DFT results

We ran DFT-r2SCAN on a Zn atom (bonded to 4 O; 2.36 Å from the defect) at an O vacancy holding two H (charge +2; as one H on metal and a hydroxyl; the missing O was bonded to 1 Ga and 2 Zn; nearest metals Ga at 2.1 Å, Zn at 2.2 Å, Zn at 2.5 Å, Zn at 3.3 Å and Ga at 3.9 Å) in low-density a-InGaZnO4 model with ρ = 5.53 g·cm⁻³ (remark: such values missed their lab check; a learned potential made the glass) and found that its C_Q(⁶⁷Zn) is 10.9 MHz and its asymmetry η_Q of the quadrupole coupling tensor is 0.45.